cubic Laves phase ThOs2, substitutional Pt impurity at the Os site, 1 in 16 by GGA-PBEsol -> density of states within about 0.4 eV of the Fermi level 0.961 states/eV per atom
V2O3 (space group R-3) by TM (remark: doubtful: the cells may be in different spin or electronic states, so their differences needn't come from the stated change) -> density of states within about 0.4 eV of the Fermi level 0.625 states/eV per atom, spin polarisation near the Fermi level 16.24 %
tetragonal YAlGe (yttrium aluminum germanide) (space group No. 139) by HSE -> density of states within about 0.4 eV of the Fermi level 0.355 states/eV per atom
Pt3Ag (space group I4/mmm), Zn substituting for Ag, 1 in 8 by BEEF-vdW -> density of states within about 0.4 eV of the Fermi level 1.109 states/eV per atom
orthorhombic HfMoGe (hafnium molybdenum germanide) (space group No. 62) by DFT-LDA -> density of states within about 0.4 eV of the Fermi level 0.474 states/eV per atom
cubic SrCu7O12 (strontium copper oxide) (space group No. 204), neutral O-site vacancy, 40-atom cell by HSE -> density of states within about 0.4 eV of the Fermi level 0.247 states/eV per atom
orthorhombic ZrTi2VN4 (zirconium titanium vanadium nitride) (space group No. 22), neutral Zr-site vacancy, 32-atom cell by mBEEF -> density of states within about 0.4 eV of the Fermi level 0.293 states/eV per atom, net spin moment of the cell 0.001 μB, largest spin moment on one atom 2.011 μB
trigonal ordered Sn0.0625Si0.9375 (space group No. 156), neutral Si-site vacancy (site 2 of 15), 64-atom cell by r²SCAN -> density of states within about 0.4 eV of the Fermi level 0.087 states/eV per atom